hexagonal Ca4BiO3 (P6_3/mmc, no. 194)
functional: r2SCAN, for the best-conducting or the mean polarisation
first plasmon energy E_p (best-conducting or mean polarisation): 2.99 eV

mixed-valence perovskite CsAuCl3
functional: r2SCAN+rVV10
ρ: 4.98 g/cm³
ΔE vs. competing phases: -29 meV/atom
cohesive energy: 3.03 eV per atom

rhombohedral AgPa3N4S2 (R3m, no. 160)
functional: DFT (r2SCAN)
net magnetization: 0.00 μ_B/atom

orthorhombic ordered Ge0.75Si0.25O2 (Pmmm, no. 47), temperature: 300
functional: Boltzmann equation in r2SCAN
direction-averaged lattice contribution to the thermal conductivity at 300 K from Boltzmann transport theory at the r2SCAN level: 38.52 W m-1 K-1
lattice thermal conductivity along the least conductive direction at 300 K (r2SCAN): 29.4 W m-1 K-1
max-to-min anisotropy ratio of the phonon thermal conductivity at 300 K from r²SCAN BTE calculations: 1.78
r2SCAN BTE mode-averaged phonon linewidth normalized by frequency at 300 K: 0.89 %
wave-like tunneling fraction of the lattice thermal conductivity at 300 K from the Boltzmann transport equation with r2SCAN: 1.31 %

Y3CO (Fddd)
functional: DFT (r2SCAN)
ρ: 5.20 g/cm³
ΔE vs. competing phases: 23 meV/atom
cohesive energy: 6.10 eV per atom
Fermi-level density of states: 0.43 per eV per atom

orthorhombic LuCu (Cmcm, no. 63)
functional: r2SCAN+rVV10
ratio of the second-largest to the largest principal plasma energy: 1
α_sol (flat surface): 35 %
visible light transmittance of a film 10 nm thick: 33 %

trigonal NaTi3W2Fe2Co3As6 (P3m1, no. 156)
functional: DFT (r2SCAN)
net magnetization: 0.00 μ_B/atom

rhombohedral Ag4Mn3O8 (R32, no. 155)
functional: r2SCAN+U
modulus of rigidity: 29 GPa
E: 80 GPa

rhombohedral TlScSe2 (R-3m, no. 166)
functional: HSE06 with spin-orbit coupling where it matters, at 300 K
valence-band DOS effective mass m_d* from HSE06: 0.28 m_e
conduction-band DOS effective mass from HSE06: 1.86 m_e

tetragonal Ca3Hg2Se3 (P4/mmm, no. 123)
functional: r2SCAN+rVV10
net magnetization: 0.00 μ_B/atom

monoclinic LaGaGeO5 (C2/c, no. 15)
functional: DFT (r2SCAN)
ρ: 6.02 g/cm³
ΔE vs. competing phases: 20 meV/atom
cohesive energy: 5.67 eV per atom

KAuBiBr (P-3m1)
functional: optB86b-vdW
net magnetization: 0.00 μ_B/atom